Computed values

## PdTeIBr (space group P-1)
r2SCAN+rVV10 results
lattice thermal conductivity along the most conductive direction at 300 K (BTE, r2SCAN): 2.15 W/(m K)

## CuPt2S4 (space group P2/m)
DFT-r2SCAN results
ΔEf: -0.44 eV per atom

## zinc-blende CdS (space group F-43m)
r2SCAN with independent particles and G0W0's gap, at 589 nm results
Δn at 589 nm (for hν < direct Eg): 0.000
refractive index n at 589 nm (below the direct band gap): 2.42

## KLuZnTe3 (space group Cmcm)
r2SCAN+rVV10 results
shear modulus G: 13 GPa
Young modulus: 33 GPa

## Ba4Ga4SnSe12 (space group P-42_1c)
r2SCAN+rVV10 results
ΔEf: -1.40 eV per atom

## Nb2Pd (space group Fmmm)
DFT-r2SCAN results
bulk elastic modulus: 193 GPa

## Ti4NbCo5 (space group P4/mmm)
DFT-r2SCAN results
redness minus yellowness (a* − b*): 5.9

## HfV2O6 (space group Pbcn), temperature: 300
DFT-HSE06 results
relative contribution of four-phonon processes to the scattering of heat-carrying modes at 300 K, from the Boltzmann transport equation with HSE06: 4.5 %
cutoff MFP giving half of the total lattice thermal conductivity at 300 K by the BTE with the HSE06 hybrid functional: 13.4 nm

## AgTa3O8 (space group Ibam)
DFT-HSE06 results
calculated bandgap energy: 3.71 eV

## SrNi2Ir3 (space group P6/mmm)
r2SCAN, for the best-conducting or the mean polarisation results
remark: above a zero of ε1 at 7.21 eV that is too damped to count
lowest plasmon energy ħω_p (highest-conductivity or averaged polarization): 13.92 eV

## Y2ScTe4 (space group C2/m), gap: HSE06
PBEsol, with independent particles results
film thickness required to reach an optical density of 3 at 193 nm: 50 nm
index of refraction of the film at 193 nm: 1.70
Im(ñ) of the film at 193 nm: 2.14

## Cd5SeS4 (space group P63mc), no spin
r2SCAN+rVV10 results
D_calc: 4.97 g cm⁻³
cohesive energy (E_coh): 2.94 eV per atom

## TaMn3Pd12 (space group I4/mmm), (103) surface
DFT-r2SCAN results
specific surface energy: 1.63 J/m2

## Hf3SiC2 (space group P6_3/mmc)
DFT-r2SCAN results
ΔEf: -0.95 eV per atom

## Ba3TiO5 (space group I4/mcm)
G0W0 with spin-orbit coupling results
calculated bandgap energy: 4.76 eV

## zircon ErVO4
DFT-HSE06 results
static dielectric constant: 11.5

## Sc2GeTe4 (space group C2/m), temperature: 300
Boltzmann equation in the hybrid HSE06 results
average lattice thermal conductivity at 300 K from the Boltzmann transport equation (HSE06): 0.90 W/(m K)
lowest directional lattice thermal conductivity at 300 K from the Boltzmann transport equation with HSE06: 0.79 W/(m K)
κL,max/κL,min at 300 K (HSE06, BTE): 1.33
average fractional linewidth Γ/ω at T = 300 K from the HSE06 phonon BTE: 6.62 %
relative coherence contribution to the lattice thermal conductivity at 300 K (BTE, HSE06): 21.67 %

## HfZr5C4 (space group C2/m)
DFT-r2SCAN results
bulk elastic modulus: 164 GPa

## stoiberite (Cu5V2O10)
r2SCAN+U, with HSE06's ε∞ results
top of the phonon spectrum at Γ with the LO–TO correction applied: 1032 cm-1
static birefringence: 1.055

## Sr2Ho3Se6 (space group C2/m)
r2SCAN+rVV10 results
D_calc: 6.15 g cm⁻³
signed distance to the hull of all other phases (positive above): 18 meV/atom
density of states at the Fermi energy: 0.25 per eV per atom

## Nb2C (space group P-3m1)
DFT-r2SCAN results
net spin moment: 0.00 μ_B/atom

## In2Sb2Te5 (space group P-3m1)
r2SCAN+rVV10 results
net spin moment: 0.00 μ_B/atom

## Mg30MnVO32 (space group P4/mmm)
r2SCAN+U results
shear modulus G: 131 GPa
Young modulus: 311 GPa

## monazite-type CaSeO4 (space group P2_1/c)
r2SCAN+rVV10 results
D_calc: 3.94 g cm⁻³
signed distance to the hull of all other phases (positive above): 14 meV/atom
cohesive energy (E_coh): 4.58 eV per atom
measured: CaSeO4 (tetragonal, I41/a): density 3.93 g/cm³

## CrMnP2 (space group Pmc2_1)
r2SCAN+DMFT at 600 K with a fixed double counting, paramagnetic, with an assumed rate for phonons results
DMFT-calculated specific electrical resistance at 600 K: 179 μΩ-cm

## (11-20)-oriented NaAg3Al2 surface (space group P6/mmm)
DFT-r2SCAN results
specific surface energy: 0.95 J/m2

## Ba2GeTe4 (space group Ama2)
the Bethe-Salpeter equation (on r2SCAN's bands) results
Bethe-Salpeter binding energy Eb of the first singlet exciton: 0.117 eV
energy difference ΔE between the first non-dark singlet state and the lowest singlet state: 117 meV

## (100)-oriented MgCdSn2P4 surface (space group I-4)
r2SCAN+rVV10 results
specific surface energy: 0.89 J/m2

## InGa7O12 (space group P-1)
r2SCANh results
ΔEf: -2.07 eV per atom

## KPd2O3 (space group R-3m), temperature: 300
Boltzmann equation in the hybrid HSE06 results
average lattice thermal conductivity at 300 K from the Boltzmann transport equation (HSE06): 9.13 W/(m K)
lowest directional lattice thermal conductivity at 300 K from the Boltzmann transport equation with HSE06: 2.71 W/(m K)
κL,max/κL,min at 300 K (HSE06, BTE): 4.56
average fractional linewidth Γ/ω at T = 300 K from the HSE06 phonon BTE: 0.89 %
relative coherence contribution to the lattice thermal conductivity at 300 K (BTE, HSE06): 2.87 %

## In2GeTe (space group I-42d)
Boltzmann equation in r2SCAN results
fractional contribution of intermode tunnelling to κph at T = 300 K from the phonon Boltzmann equation in r2SCAN: 1.78 %
κL,max/κL,min (r2SCAN, 300 K): 1.11
κ_lat along the lowest-conductivity axis (T = 300 K, r²SCAN): 5.15 W/(m K)
mean relative phonon linewidth at 300 K (r2SCAN): 1.0 %
average κL at 300 K (BTE, r2SCAN): 5.51 W/(m K)

## CaRhBi2 (space group P4/nmm)
DFT-PBEsol results
D_calc: 9.46 g cm⁻³
signed distance to the hull of all other phases (positive above): 16 meV/atom
density of states at the Fermi energy: 0.76 per eV per atom